First-principles data

With r2SCAN, harmonic, we obtain for Ba₂Zn(PO₄)₂ (space group C2/m) a min ω_opt(Γ) (r2SCAN, < 0 if imaginary) of 64 cm^-1, a maximum Γ-point phonon frequency ω_max (r²SCAN, no non-analytic term correction) of 1096 cm^-1, an ω_min at cell-doubling q-points (r2SCAN, negative if imaginary) of 38 cm^-1, a wavenumber of the largest imaginary mode at the r²SCAN level (written as negative, 0 if absent) of 0 cm^-1, a r²SCAN maximum phonon frequency ω_max of 1147 cm^-1 and a ⟨ωph⟩ (r2SCAN) of 424 cm^-1.